Relaxed structures from a DFT study of the reaction SiH3CH3* → CH3* + SiH3* on Si-terminated MnP-type RhSi(011) (axes b < a < c) precovered with 10.1 F per nm²

They can include metastable forms and reference structures, such as a clean host or a free molecule. Learned potentials proposed many of the starting structures, and made any amorphous part.

A slab (F16Rh48Si48), relaxed in rev-vdW-DF2 with the first 48 atoms held:
112
Lattice="13.2151 0 0 -5.5688 11.9845 0 0 0 25" pbc="T T F"
Si 12.645 1.027 6
Si 5.431 1.414 6
Si 7.949 4.023 6
Si 0.735 4.41 6
Si 3.253 7.019 6
Si 9.255 7.406 6
Si -1.443 10.016 6
Si 4.559 10.403 6
Rh 10.353 0.718 6.726
Rh 1.421 2.201 6.726
Rh 5.657 3.714 6.726
Rh 9.94 5.197 6.726
Rh 0.961 6.71 6.726
Rh 5.244 8.194 6.726
Rh -3.735 9.707 6.726
Rh 0.548 11.19 6.726
Rh 3.475 0.243 6.992
Rh 7.711 1.756 6.992
Rh -1.221 3.239 6.992
Rh 3.015 4.752 6.992
Rh 7.298 6.235 6.992
Rh -1.681 7.748 6.992
Rh 2.602 9.231 6.992
Rh 6.838 10.744 6.992
Si 3.701 2.543 7.718
Si 9.702 2.93 7.718
Si -0.995 5.539 7.718
Si 5.006 5.926 7.718
Si 7.524 8.535 7.718
Si 0.31 8.922 7.718
Si 2.828 11.531 7.718
Si -4.386 11.918 7.718
Si 0.161 2.173 8.795
Si 6.162 2.559 8.795
Si 8.68 5.169 8.795
Si 1.466 5.556 8.795
Si 3.984 8.165 8.795
Si -3.23 8.552 8.795
Si -0.712 11.161 8.795
Si 5.289 11.548 8.795
Rh 6.848 0.35 9.521
Rh 11.084 1.863 9.521
Rh 2.152 3.346 9.521
Rh 6.388 4.859 9.521
Rh -2.544 6.343 9.521
Rh 1.692 7.856 9.521
Rh 5.975 9.339 9.521
Rh -3.004 10.852 9.521
Rh 8.455 2.939 9.747
Rh -0.487 4.372 9.745
Rh 8.056 7.368 9.722
Rh -0.967 8.893 9.733
Rh 3.356 10.374 9.713
Rh 4.236 1.387 9.754
Rh 3.751 5.929 9.798
Rh 7.591 11.946 9.799
Si 9.126 0.704 10.466
Si 1.983 1.103 10.516
Si 4.429 3.711 10.531
Si 10.451 4.104 10.516
Si -0.259 6.69 10.503
Si 5.772 7.096 10.493
Si 8.225 9.704 10.473
Si 1.049 10.072 10.454
Si 0.836 3.423 11.624
Si 6.922 3.74 11.596
Si 9.442 6.352 11.648
Si -2.423 9.739 11.621
Si 11.701 0.735 11.659
Si 2.272 6.722 11.701
Si 4.702 9.392 11.659
Si 5.52 0.526 11.763
Rh 7.662 1.502 12.149
Rh 11.769 3.039 12.143
Rh 2.828 4.406 12.2
Rh 7.08 6.133 12.228
Rh 2.381 9.157 12.175
Rh 6.701 10.437 12.162
Rh -2.37 11.98 12.221
Rh -1.746 7.503 12.254
Rh 0.709 1.204 12.409
Rh 9.102 4.041 12.416
Rh 4.495 7.188 12.392
Rh 8.818 8.602 12.414
Rh -0.194 10.138 12.409
Rh 0.329 5.734 12.488
Rh 4.123 11.652 12.456
Rh 5.027 2.842 12.571
Si 0.504 8.009 13.295
Si 1.795 11.277 13.258
Si 9.504 1.797 13.704
Si -3.783 10.6 13.678
Si 5.83 4.806 13.766
Si 7.185 7.751 13.93
F 11.045 2.315 14.174
Si 2.553 3.454 14.32
F 9.912 5.193 14.339
Si -2.052 6.281 14.255
F -5.119 11.316 14.346
F 1.414 2.239 14.393
F 5.892 8.551 14.495
F -0.858 5.24 14.667
F 4.711 5.596 14.659
F 3.819 2.613 14.914
F 6.766 4.193 14.924
F 0.667 7.966 14.895
F 1.642 11.376 14.854
F -2.961 10.196 14.996
F 8.9 1.74 15.185
F 7.917 7.333 15.289
F 2.09 4.407 15.509
F -2.277 7.172 15.549
